First-principles data

crystal, symmetry, theory, density ρ [g/cc], mean nearest-neighbour (NN) spacing [Å], lattice constant a [Å], lattice parameter b [Å], lattice parameter c [Å], β (conventional cell) [deg]
Cu3PbO4, No. 8, rev-vdW-DF2, 7.462, 1.972, 5.927, 3.756, 9.496, 103.4